Simulation summary

According to transition-state theory on HSE06-D3(BJ)//r2SCAN+rVV10, the reaction Si-H* + BCl3 → Si-BCl2* + HCl (ligand exchange on a hydrogen-ended surface) on Si(111) slab whose topmost Si atoms each carry one H (1.15 nm² supercell) (remark: not checked against measurements) has a log10 of the rate constant (s⁻¹) for reaction from the adsorbed state at 300 °C of -1.1 and a log10 of the rate constant (s⁻¹) for reaction from the adsorbed state at 400 °C of 0.9.